Task: estimate the DFT-LDA result for ScFeCl6 [R3] (remark: without LO-TO splitting).
Answer: highest optical phonon frequency at Γ 342 cm⁻¹

Task: estimate the SevenNet-l3i5 (machine-learned potential) result for a sheet of Hf2S2TeSe (remark: doubtful: the cell and its end members may not have kept one structure).
Answer: alloy formation energy referenced to the corresponding HfSTe and HfSSe sheets -6.485 meV atom⁻¹

Q: What does GGA-PBEsol give for a B substitutional on P (B_P) in a sheet of Ti2Te2P (25% B)?
A: The DOS within ~0.4 eV of EF is 0.579 states/eV per atom.

Task: estimate the GGA-PBE result for LaSbTe [P4/nmm, #129].
Answer: average volume per atom 31.4 Å3/atom

Q: What does GGA-PBEsol give for a Bi substitutional on W (Bi_W) in NbWSe4 [P-6m2, #187] (1 in 4) (remark: doubtful)?
A: The DOS within ~0.4 eV of EF is 0.575 states/eV per atom.

Task: estimate the PET-OMat-S (machine-learned potential) result for the (11-20) surface of wurtzite AlSb [P63mc] (10.9 Å film).
Answer: surface energy γ 0.48 J m-2

Task: estimate the GGA-PBE result for Zn3PbSn2As2P4 [I212121, #24].
Answer: average distance from As to its 4 nearest neighbors 2.586 angstrom

Task: estimate the PET-OMat-S (machine-learned potential) result for a neutral Te antisite on the Tl site (Te_Tl) in TlBiSeTe [R3m, #160] (28-atom cell, from the pure elements).
Answer: formation enthalpy 1.63 eV